DFT results

formula, symmetry, case, functional, result
Co3AlSi5, C2/c, -, DFT (LDA), "near-Fermi-level density of states (DOS, window half-width ≈ 0.4 eV) 0.491 states/eV per atom"
BaCaMgAu2, I-4m2, -, DFT-r2SCAN, unit cell dimension a 4.620 Å; c lattice constant 13.13 Å
FeRhPd, P4/nmm, "(100) slab, 4.0 Å thick film", DFT-PBEsol, work function φ 4.52 eV
Ti6TeSe5, Cmm2, -, r2SCAN+D3(BJ), enthalpy of formation -1.17 eV/atom